With PET-OMat-S (machine-learned potential), we obtain for Cu3Al2GaTe6 (space group #157) a transverse elastic wave velocity in the polycrystal of 1.865 km s⁻¹ and a Debye temperature from elastic constants of 204.2 K.